Zr₂Sc₆O in C2/m, (100) face, 17.4 Å thin film
functional: DFT-LDA
workfunction: 3.54 eV

MoTa₃C₂ in P3m1, point defect N(C) (next to 3 Mo and 3 Ta), 1/8 substitution
functional: r²SCAN
length of lattice vector a: 3.103 Å
length of lattice vector c: 9.680 Å
mean dopant–neighbour distance over the 6 closest atoms: 2.158 Å
relative change in volume per atom: -0.320 %

CdPb₄S₃Se₂ in R3m
functional: HSE
length of lattice vector a: 4.206 Å
length of lattice vector c: 51.50 Å
calculated density: 7.546 g cm⁻³
⟨d_NN⟩: 2.938 Å
shortest interatomic distance d_min: 2.806 Å

Pt in P63/mmc, (0001) surface, 11.5 Å film
functional: HSE
density of electronic states g(E) within roughly 0.4 eV on either side of the Fermi level: 1.066 states/eV per atom

V₂Mo₂STe₇ in P3m1, point defect Fe(V) (6-fold site), 1/6 substitution
functional: PET-OMat-S (machine-learned potential)
remark: doubtful: it includes the strain energy of another functional's geometry
ΔE_sub: 0.63 eV

InPdTi, thin (101̄0)-oriented layer, ≈8 Å thick, In → Ga substitution at the outermost In sites
functional: optB88-vdW
workfunction: 5.02 eV

In₃ZnBa₆Ge₄ in C2
functional: r²SCAN
atomic volume: 33.9 Å^3/atom

Li2H6PtO6 in P-3, sheet, 1 layer
functional: DFT-LDA
calculated VBM–CBM gap: 3.01 eV

MnGe₂ in I4/mcm
functional: PBEsol+DMFT
calculated VBM–CBM gap: 0.00 eV

Al₁₀Zn₄TiZr in P1̄
functional: r²SCAN
density of electronic states g(E) within roughly 0.4 eV on either side of the Fermi level: 0.308 states/eV per atom
TiZn₂Al₅–ZrZn₂Al₅ mixing energy (C2/m endmembers as reference): 6.954 meV/atom

Fe in Fm3̄m, (111) face, 9.8 Å thin film
functional: DFT-LDA
remark: doubtful
magnetic moment: 0.00 μB/atom

AlGa₂N₃ in P31m, point defect v(Ga)[0] (site 2 of 2), 36-atom simulation cell, with respect to the elemental phases
functional: r²SCAN
formation energy E_f: 7.45 eV